At the HSE06 with spin-orbit coupling level, Bi2PTe3Br3 in P31m shows a linear-in-k spin-splitting parameter of the conduction band edge from HSE06 of 1.90 eV Å, a HSE06 overall share of conduction-band-edge spins along a single axis of 50 %, a direct–fundamental bandgap difference ΔE_g in HSE06 with SOC of 0.01 eV, an overall proportion of VBM spin polarization along one axis from HSE06 of 50 %, a ΔE_valley (VBM, HSE06) of 0.000 meV and a relative weight of the Rashba component in the HSE06 conduction-band-edge spin texture of 100 %. At the HSE06 with spin-orbit coupling level, (NH4)3Pb3BiTe4F4 in P3m1 shows a linear-in-k spin-splitting parameter of the conduction band edge from HSE06 of 0.94 eV Å, a HSE06 overall share of conduction-band-edge spins along a single axis of 50 %, a direct–fundamental bandgap difference ΔE_g in HSE06 with SOC of 0.01 eV, an overall proportion of VBM spin polarization along one axis from HSE06 of 50 %, a ΔE_valley (VBM, HSE06) of 0.000 meV and a relative weight of the Rashba component in the HSE06 conduction-band-edge spin texture of 100 %.